DFT results

tantalum niobium nitride (Ta2NbN3) (space group Amm2, no. 38), N-site C (next to 2 Nb and 4 Ta), 1/15 substitution / r²SCAN / density of electronic states g(E) within roughly 0.4 eV on either side of the Fermi level 0.223 states/eV per atom
niobium tungsten molybdenum selenide (NbWMo2Se8) (space group P-6m2, no. 187), Se-site S (site 4 of 4), 1/24 substitution / rev-vdW-DF2 / density of electronic states g(E) within roughly 0.4 eV on either side of the Fermi level 0.248 states/eV per atom
niobium vanadium oxide (NbV3O8) (space group Pmm2, no. 25) / optB86b-vdW / density of electronic states g(E) within roughly 0.4 eV on either side of the Fermi level 0.348 states/eV per atom / spin polarisation near the Fermi level 66.02 % / maximum spin magnetic moment on a single atom 1.350 Bohr magnetons
Zr2CN (space group R-3m, no. 166), Zr-site Hf, 1/14 substitution / r²SCAN / density of electronic states g(E) within roughly 0.4 eV on either side of the Fermi level 0.239 states/eV per atom
PtSTe (space group P-3m1), neutral Pt vacancy (next to 6 Te), 24-atom cell / r2SCAN+D3(BJ) / density of electronic states g(E) within roughly 0.4 eV on either side of the Fermi level 0.235 states/eV per atom
intermetallic CuAl3 (space group C2/m, no. 12) / LDA / density of electronic states g(E) within roughly 0.4 eV on either side of the Fermi level 0.328 states/eV per atom
tungsten nitride (WN) (space group P6_3mc, no. 186), neutral C in an interstitial position, cell size N_atoms = 36 / PBEsol / density of electronic states g(E) within roughly 0.4 eV on either side of the Fermi level 0.533 states/eV per atom
Sr2Ni2SiGe (space group Pmm2), Fe substituting for Ni (next to 2 Ge and 1 Si), 25% Fe / PBEsol / density of electronic states g(E) within roughly 0.4 eV on either side of the Fermi level 0.818 states/eV per atom / spin polarisation near the Fermi level -0.93 % / total spin magnetic moment of the cell 1.385 Bohr magnetons / maximum spin magnetic moment on a single atom 1.785 Bohr magnetons
alpha-Mn-type Re24Ti5, neutral Re-on-Ti antisite (next to 12 Re and 4 Ti), cell size N_atoms = 29 / PBEsol / density of electronic states g(E) within roughly 0.4 eV on either side of the Fermi level 0.872 states/eV per atom
NiRhAs2Se6 (space group C2, no. 5) / LDA (VWN) / density of electronic states g(E) within roughly 0.4 eV on either side of the Fermi level 0.474 states/eV per atom
WSiC2 (space group P3m1, no. 156), neutral W vacancy (site 1 of 2), 32-atom supercell, -0.5% in-plane biaxial strain, (0001)-oriented in the ordered crystal's frame / PBEsol / density of electronic states g(E) within roughly 0.4 eV on either side of the Fermi level 0.358 states/eV per atom
intermetallic WMo2 (space group I4/mmm, no. 139) / PBEsol / density of electronic states g(E) within roughly 0.4 eV on either side of the Fermi level 0.590 states/eV per atom
zirconium molybdenum sulfide (ZrMoS4) (space group P-6m2, no. 187), Mo-site Nb, 25% Nb substitution / PBE+D3(BJ) / density of electronic states g(E) within roughly 0.4 eV on either side of the Fermi level 0.297 states/eV per atom
AlB4Sb5 (space group Cm, no. 8) / PBE / density of electronic states g(E) within roughly 0.4 eV on either side of the Fermi level 0.110 states/eV per atom
titanium hafnium niobium oxide (TiHf2NbO8) (space group C2/m, no. 12) / LDA / density of electronic states g(E) within roughly 0.4 eV on either side of the Fermi level 0.344 states/eV per atom
platinum telluride (PtTe2) (space group P-3m1, no. 164), neutral H in an interstitial position, cell size N_atoms = 27 / r²SCAN / density of electronic states g(E) within roughly 0.4 eV on either side of the Fermi level 0.331 states/eV per atom
tantalum niobium nitride (TaNb5N6) (space group P-6, no. 174) / PBE (remark: doubtful) / density of electronic states g(E) within roughly 0.4 eV on either side of the Fermi level 0.142 states/eV per atom
copper oxide (CuO) (space group P4_2/mmc, no. 131), O-site Cl, 1/16 substitution / PBEsol / density of electronic states g(E) within roughly 0.4 eV on either side of the Fermi level 0.574 states/eV per atom
titanium ruthenium silicide (TiRuSi) (space group Pnma, no. 62) / PBE / density of electronic states g(E) within roughly 0.4 eV on either side of the Fermi level 0.612 states/eV per atom
Ta3NbSi4C8 (space group P3m1), Sb substituting for Si (site 4 of 4), 8.33% Sb / PBE / density of electronic states g(E) within roughly 0.4 eV on either side of the Fermi level 0.229 states/eV per atom
CaCo2As2 (space group I4/mmm), neutral Ca vacancy, 25-atom cell / r²SCAN / density of electronic states g(E) within roughly 0.4 eV on either side of the Fermi level 0.545 states/eV per atom / spin polarisation near the Fermi level 8.47 % / total spin magnetic moment of the cell 7.172 Bohr magnetons / maximum spin magnetic moment on a single atom 0.771 Bohr magnetons
molybdenum tantalum telluride (MoTaTe4) (space group P-6m2, no. 187), Mo-site Sb, 1/4 substitution / r2SCAN+rVV10 (remark: doubtful: the cells may differ in a second way, such as a distortion that only some of them made, so their differences needn't come from the stated change) / density of electronic states g(E) within roughly 0.4 eV on either side of the Fermi level 0.574 states/eV per atom
titanium tantalum silicide (Ti3Ta2Si3) (space group Ama2, no. 40) / r²SCAN / density of electronic states g(E) within roughly 0.4 eV on either side of the Fermi level 0.709 states/eV per atom
intermetallic Li2AgAl (space group F-43m, no. 216) / WC / density of electronic states g(E) within roughly 0.4 eV on either side of the Fermi level 0.329 states/eV per atom